According to MACE-MPA-0 (machine-learned potential), Ti3Si5C8 (P3m1, trigonal) (biaxial ε_∥ = -2%, (11-20) plane) has an energy relative to the unstrained structure of 8.648 meV atom⁻¹ and an average in-plane stress (σ_xx + σ_yy)/2 (tensile > 0) of -6.029 GPa.
According to GGA-PBEsol, Cu5AgNi2 (C2/m, monoclinic) (biaxial ε_∥ = -1%, (010) plane) (remark: doubtful) has an energy relative to the unstrained structure of 2.001 meV atom⁻¹.
According to GGA-PBEsol, CuAg5 (Cmmm) (+3% biaxial strain in the (001) plane, other dimensions held) has an energy relative to the unstrained structure of 20.31 meV atom⁻¹ and an average in-plane stress (σ_xx + σ_yy)/2 (tensile > 0) of 6.362 GPa.
According to EAM (force field), Ni7Mo6 (R-3m, rhombohedral) (uniaxial ε_[1-100] = +3%, ε_⊥ = 0) has an energy relative to the unstrained structure of 10.91 meV atom⁻¹ and a σ_uniaxial (tensile > 0) of 8.542 GPa.
At the PBEsol+U level, Cs2UO4 (Cmmm) (+2% uniaxial strain along [100]) shows an energy relative to the unstrained structure of 0.593 meV atom⁻¹ and a σ_uniaxial (tensile > 0) of 0.366 GPa.
At the SevenNet-0 (machine-learned potential) level, Pb2FeTaO6 (P4/mmm) (-2.4% biaxial strain in the (110) plane) (remark: not the ground state) shows an energy relative to the unstrained structure of 12.10 meV atom⁻¹ and an average in-plane stress (σ_xx + σ_yy)/2 (tensile > 0) of -6.378 GPa.
According to PET-MAD-S 1.6 (machine-learned potential), Cd4SnSe4Te (R3m, rhombohedral) (+2.4% (0001) biaxial strain, out-of-plane dimension fixed) has an energy relative to the unstrained structure of 11.05 meV atom⁻¹ and an average in-plane stress (σ_xx + σ_yy)/2 (tensile > 0) of 2.840 GPa.
According to MACE-MPA-0 (machine-learned potential), Sn4SiGe3 (R3m) (+1.5% uniaxial strain along [0001], other dimensions held) has an energy relative to the unstrained structure of 1.636 meV atom⁻¹ and a σ_uniaxial (tensile > 0) of 1.196 GPa.